At the r2SCAN level, Au on Zn's site in zinc-blende ZnS in F-43m (charge -1, atom: Zn with 4 S at 2.28 to 2.35 Å, 3.8 Å from the defect) shows a ground-state q_Bader(Zn) of 0.94 e and a Bader charge difference Δq of Zn (defective minus pristine crystal) of 0.00 e.
At the r²SCAN on r²SCAN+rVV10 geometries level, a surface Zn atom (bonded to 3 O, and to O of the adsorbate; 0.1 Å above the adsorbate-free surface's top heavy atom) beside reacted MoO2Cl2 (split into ClMoO2 (on O and Zn) and Cl (on Zn)) on adsorbate-free wurtzite-type ZnO(10-10) (coverage 0.75 per nm²) (remark: other products may be lower) shows a ground-state partial charge on Zn from Bader analysis of 1.31 e and a Bader charge of Zn with the core hole (hole charge included) of 1.90 e.